Computed values

bare Mo(110), surface Mo atom (bonded to 10 Mo, and to Ru of the adsorbate; 0.1 Å above the adsorbate-free surface's top heavy atom; one of 3 alike) beside intact adsorbed Ru(EtCp)2, coverage 0.89 per nm²; r2SCAN+rVV10 (remark: partly dissociated, with a bond stretched by over 18%); smallest bonded Mo–Mo distance 2.67 Å; maximum Mo–Mo bond length 3.16 Å; surface–adsorbate Mo–Ru bond length 2.90 Å